We ran HSE06+D3(BJ) on C5Cl2BrI2N [P21/c] and found that its calculated direct band gap is 3.791 eV, its VRH shear modulus G is 4.26 GPa, its E_Hill is 11.28 GPa and its Hill-averaged Poisson ratio is 0.323.
When CsLaCdTe3 [Cmcm] is calculated with CAM-B3LYP, the calculated direct band gap is 5.214 eV.